zinc selenide (ZnSe), Cr incorporated on the Zn sublattice, total spin moment of 4 μB in the 0 charge state and 5 μB in the -1 charge state by DD-r2SCAN (remark: such values missed their lab check) => energy released on relaxing charge state 0 from the equilibrium geometry of charge state -1 to its own 0.21 eV, electron–phonon coupling strength (Huang–Rhys factor) in charge state 0, from the geometry of charge state -1 13, effective vibrational energy ħΩ of the charge 0 state along the 0/-1 configuration coordinate 13 meV, energy released on relaxing charge state -1 from the equilibrium geometry of charge state 0 to its own 0.23 eV, electron–phonon coupling strength (Huang–Rhys factor) in charge state -1, from the geometry of charge state 0 14, effective vibrational energy ħΩ of the charge -1 state along the 0/-1 configuration coordinate 14 meV
reaction Ni(CH2CHCH2)(Cp)* → Ni(Cp)* + CH2CHCH2* on Si-terminated NiSi2(111) precovered with 5.2 CH2CHCH2 per nm², surface cell area 1.15 nm² by harmonic transition-state theory on RPBE//rev-vdW-DF2 (remark: the barrier may be too high, as the path starts above the reactants' lowest state; counts from the reactant's rearranged layer; the top may be too high, as its layer is in a higher form than the reactant's; the search may have missed a lower arrangement of the layer; the path may rise further; a lower path may have been missed; only an estimate, as no saddle converged; may be too fast, as any rise to the separated fragments isn't counted) => log10 of the reactive uptake coefficient at 300 °C, excluding site blocking by the layer -54.4
a-In–Ga–Zn–O with cation ratio In:Ga:Zn = 10:1:1, O atom (bonded to 3 In and 1 Zn; 3.45 Å from the defect) at an O vacancy holding one H (charge +1; as H on metal; the missing O was bonded to 2 In and 1 Ga; nearest metals In at 1.8 Å, In at 2.2 Å, Ga at 2.8 Å, In at 3.2 Å and In at 3.6 Å) by DFT (r2SCAN) (remark: such values missed their lab check; a learned potential made the glass) => NQCC C_Q for ¹⁷O -4.66 MHz, electric field gradient asymmetry parameter 0.21
outward diffusion of O at the Si-terminated NbSi2(10-12) surface, the most weakly bound atom of an adsorbed layer of 4.9 O atoms/nm² (5 per cell), with the others left on the surface, from its most stable site up to 2.15 Å deep to that on the surface by BEEF-vdW on rescaled rev-vdW-DF2 geometries (remark: not checked against measurements; a lower route may have been missed; the saddle leads to a state with another adatom moved; not the effective barrier, as the route passes a lower minimum that would trap the atom) => ETS − EIS without zero-point energy 0.29 eV
gaseous Ag(dmae), name: (2-dimethylaminoethoxo)silver by G0W0@ωB97X-D3(BJ)//ωB97X-D3(BJ) (remark: not checked against measurements) => binding energy of the occupied level numbered 7 from the HOMO, degenerate sets counted once 12.6 eV, binding energy of the occupied level numbered 8 from the HOMO, degenerate sets counted once 13.1 eV, binding energy of the occupied level numbered 9 from the HOMO, degenerate sets counted once 13.6 eV, binding energy of the occupied level numbered 10 from the HOMO, degenerate sets counted once 14.1 eV, binding energy of the occupied level numbered 11 from the HOMO, degenerate sets counted once 14.5 eV, binding energy of the occupied level numbered 12 from the HOMO, degenerate sets counted once 15.9 eV
4H-silicon carbide, Tc incorporated on the Si sublattice, 4H polytype, charge +1, spin 1, on the quasi-cubic site of Si, about C3v symmetry, nucleus: Tc with 4 C at 1.97 to 1.99 Å, part of the defect and with the most spin by DD-PBE0 on HSE06 geometries (remark: not checked against measurements) => e²qQ/h of ⁹⁹Tc -6.69 MHz
HfO2 (Pca21), C on O's site next to Mg on Hf's site, charge +4, at a 4-fold site of O, C1 symmetry by RPBE at r2SCAN's lattice => mean separation of the defect's carbon atom from 3 neighbouring oxygen atoms 1.298 Å, mean separation of the defect's magnesium atom from 3 neighbouring oxygen atoms 1.917 Å
amorphous-phase InGaZnO4, Zn atom (bonded to 4 O; 3.91 Å from the defect) at interstitial H (charge -1; as H on metal; nearest metals In at 1.8 Å, In at 2.2 Å, Zn at 2.4 Å, Ga at 3.1 Å and Ga at 3.3 Å) by HSE06 on r2SCAN geometries (remark: such values missed their lab check; a learned potential made the glass; usually not the lowest form at this charge; includes a lasting rearrangement of the glass) => ⁶⁷Zn C_Q 25.6 MHz